Crystal & Space group & Functional & Largest lasting moment of a d shell in the paramagnet [μB] & Largest instantaneous moment of a d shell [μB] & Mass enhancement of the quasiparticles \\
\hline
Ti$_3$Sn & Pm$\bar{3}$m & PBEsol+DMFT & 0.379 & 1.701 & 1.357 \\